formula; space group; system; theory; long-wavelength refractive index from DMFT
NiAs2O4; P42/mbc; -; r2SCAN+DMFT at 600 K with no U on the anions, paramagnetic, at long wavelengths; 2.049
Ni2V2O7 (nickel(II) pyrovanadate); P2_1/c; -; r2SCAN+DMFT at 600 K with no U on the anions, paramagnetic, at long wavelengths; 2.251
NaMnAs; P4/nmm; double counting: following, bands: r2scan, kelvin: 600, wavelength: 5000; r2SCAN+DMFT at 600 K with no U on the anions, paramagnetic, at long wavelengths; 2.92
BaMn2O4; P2_1/m; -; PBEsol+DMFT at 600 K with no U on the anions, paramagnetic, at long wavelengths; 2.186
Ruddlesden-Popper Sr2MnO4; -; -; r2SCAN+DMFT at 600 K with no U on the anions, paramagnetic, at long wavelengths; 2.36
Mn2CrSbO6; R3; double counting: following, bands: r2scan, kelvin: 600, wavelength: 633; r2SCAN+DMFT at 600 K with no U on the anions, paramagnetic, at long wavelengths; 2.13
HfVO4; P2/c; double counting: following, bands: r2scan, kelvin: 600, wavelength: 633; r2SCAN+DMFT at 600 K with no U on the anions, paramagnetic, at long wavelengths; 2.503
SrLaMnSbO6; Pc; -; PBEsol+DMFT at 600 K with no U on the anions, paramagnetic, at long wavelengths; 2.142